Calculated properties

compound; space group; system; functional; remark; result
Li6HgSn; R-3m; -; DFT (r2SCAN); -; "field gradient Vzz (Hg) 8.95 ×10²¹ V/m²; field gradient's asymmetry (Hg) 0.00; quadrupole coupling size (Hg) 83.8 MHz; highest NQR line (Hg) 41.9 MHz"
LaRhIrSi2; I-4m2; -; DFT (r2SCAN); -; "field gradient Vzz (Ir) -7.59 ×10²¹ V/m²; field gradient's asymmetry (Ir) 0.00; quadrupole coupling size (Ir) 150 MHz; highest NQR line (Ir) 74.9 MHz"
WRu2Pt4; C2/m; -; DFT (r2SCAN); -; field gradient's asymmetry (W) 0.01
MnFe4SiB2; I4/mcm; -; DFT (r2SCAN); -; width of hyperbolic range 0.00 eV
phenacite-type Ge3N4; -; Ge_i, reservoirs: phases into which the host would decompose; r2SCAN with HSE06 band edges; further charges may be stable; "formation energy with Fermi level at valence band top (charge +4) 0.13 eV; formation energy with Fermi level at valence band top (charge +3) -0.40 eV"
amorphous Sb14Te86 (at.%); -; -; DFT (r2SCAN); -; static dielectric constant 33.646
Ba2AuPaS5; Cmc21; 197Au Mössbauer spectrum; r2SCAN+rVV10; -; "quadrupole splitting (Au) 3.79 mm/s; field gradient Vzz (Au) 33.8 ×10²¹ V/m²; field gradient's asymmetry (Au) 0.60"
Fe8Hf3Zn; R3m; -; r2SCAN+SOC; -; "orbital moments (spins along c, Zn) -0.002 μB; orbital moments (spins along a, Zn) -0.002 μB"
FePt5Rh4; Pmmm; -; r2SCAN+SOC; -; "orbital moments (spins along b, Fe) 0.075 μB; orbital moments (spins along c, Fe) 0.098 μB"
AgNb(PO4)2; C2/m; W on Nb's site, in the growth that favours it most; r2SCAN with HSE06 band edges; -; formation energy with Fermi level in mid gap 0.47 eV
Y2Pd5Au; I4/mmm; 197Au Mössbauer spectrum; DFT (r2SCAN); -; "quadrupole splitting (Au) -1.99 mm/s; field gradient Vzz (Au) -18.8 ×10²¹ V/m²; field gradient's asymmetry (Au) 0.00"
MnFe2; Immm; -; r2SCAN+SOC; -; "magnetic anisotropy constant 0.69 MJ/m³; magnetic anisotropy energy 0.054 meV per magnetic atom"